Computed values

Q: What does rev-vdW-DF2//r²SCAN+rVV10 give for the reaction InCp → In* + C5H5* (InCp = (cyclopentadienyl)indium) on amorphous HfO2 with 6.7 OH per nm² (1.19 nm² cell) (remark: not checked against measurements; one patch of a glass that a learned potential made)?
A: The reaction energy (from the separated reactants to the adsorbed products) is -0.14 eV.

Q: What does optB88-vdW//r²SCAN+rVV10 give for the reaction SiH3(NiPr2) → SiH3* + NiPr2* (SiH3(NiPr2) = (diisopropylamino)silane) at a full inhibitor layer of aniline (bound by aniline → C6H6N* + ½ H2; 2.7 per nm²) on bare W(110) (1.48 nm² cell) (remark: not checked against measurements; other bonds change too; the inhibitors move aside, over an unknown barrier)?
A: The reaction energy (from the separated reactants to the adsorbed products) is 0.68 eV.

Task: estimate the ωB97M-V//r²SCAN+rVV10 result for the reaction Si-H* + Hf(MeCp)2Me(OMe) → Si-Hf(MeCp)2(OMe)* + CH4 (Hf(MeCp)2Me(OMe) = methoxo(methyl)bis(methylcyclopentadienyl)hafnium) on α-cristobalite SiO2(101) with a surface Si-H density of 4.9 nm⁻² (supercell area of 1.63 nm²) (remark: not checked against measurements).
Answer: reaction energy (from the separated reactants to the adsorbed products) -1.10 eV, reaction energy (from the separated reactants to the separated products) -0.91 eV and desorption energy of the gaseous product 0.19 eV

Task: estimate the optB88-vdW//r²SCAN+rVV10 result for the reaction Ru(dmpd)* + H2 → RuH* + Hdmpd on amorphous Si3N4 with 4.3 NH2 and 4.3 NH per nm², carrying the product of N-H* + Ru(dmpd)2 → N-Ru(dmpd)* + Hdmpd (supercell area of 1.16 nm²) (remark: not checked against measurements; its edge-sharing tetrahedra may be unusually reactive; one patch of a glass that a learned potential made; the precursor's own reaction is doubtful; the slab has a lower form).
Answer: reaction energy (from the separated reactants to the adsorbed products) 0.31 eV, reaction energy (from the separated reactants to the separated products) 2.75 eV and desorption energy of the gaseous product 2.44 eV